We ran GGA-PBEsol on a neutral Cu-on-Pd antisite in ZrTiPd2Cu2Al2 in P-4m2 (32-atom cell) and found that its density of states within about 0.4 eV of the Fermi level is 0.419 states/eV per atom.
We ran r²SCAN+rVV10 on monoclinic InGaP2 in Cm, no. 8 and found that its formation energy is -0.41 eV/atom.